DFT results

compound & space group & system & theory & remark & result \\
\hline
Sc2(CN2)3 & C2/m & gap: HSE06, wavelength: 589, thickness: 500 & an independent-particle absorption spectrum (r2SCAN, shifted to HSE06's gap) & on HSE06's gap & absorption coefficient at 589 nm 0.00 per μm; theoretical maximum solar cell efficiency for a film 500 nm thick 0.0 %; RI at 589 nm 2.13; birefringence at a wavelength of 589 nm 0.882; Abbe number 17.8 \\
ThYH$_6$ & Pm-3, cubic & - & DFT (PBE) & - & enthalpy of formation -0.51 eV per atom \\